## Si(111), with one F on each top Si atom, etch step (*Si)3SiF + H2O(g) → (*Si)2SiF(OH) + *SiH (H2O breaking the Si-Si back bond), 1.15 nm² cell
HSE06-D3(BJ)//r2SCAN+rVV10 with a CCSD(T) cluster correction results
remark: r2SCAN+rVV10 missed its lab check on barriers
activation energy Ea with respect to the adsorbed reactant state: 1.69 eV
ETS (relative to separated reactants): 1.50 eV
back-reaction barrier: 1.74 eV
effective activation energy Ea,eff (greatest rise from any state to any later state): 1.69 eV

## SiO2 (amorphous, dried, strained exposed Si, 1.4 free OH/nm²), reaction Ru(tmm)(CO)3 → Ru(tmm)(CO)2* + CO (Ru(tmm)(CO)3 = tricarbonyl(trimethylenemethane)ruthenium), 1.45 nm² cell
optB88-vdW//r2SCAN+rVV10 results
remark: r2SCAN+rVV10 missed its lab check on barriers; a lower path may exist; one patch of a glass that a learned potential made; the slab has a lower form
reaction barrier from the adsorbed state: 1.87 eV
apparent activation energy relative to the separated reactants: 0.98 eV